Calculated properties

formula	system	theory	remark	peak energy of the O K-edge absorption (5th of 5 peaks) [eV]
amorphous indium gallium oxide with an atomic In:Ga ratio of 3:1	O atom (neighbours Ga at 1.86 Å (which has 4 O), In at 2.05 Å (4 O), In at 2.37 Å (6 O); 2.42 Å from the defect) at an O vacancy (charge 0; the missing O was bonded to 2 In and 1 Ga; nearest metals In at 1.6 Å, Ga at 1.6 Å, In at 2.3 Å, In at 3.2 Å and Ga at 3.5 Å), 1 eV broadening, energy scale calibrated to ZnO's measured peak	r2SCAN with half a core hole	such values missed their lab check; a learned potential made the glass	547.1
amorphous indium zinc oxide with an atomic In:Zn ratio of 2:1	O atom (neighbours Zn at 2.04 Å (which has 4 O), In at 2.11 Å (5 O), In at 2.18 Å (6 O)), defect-free, quenched sample 4, 1 eV broadening, energy scale calibrated to ZnO's measured peak	r2SCAN with a full core hole	such values missed their lab check; a learned potential made the glass	544.0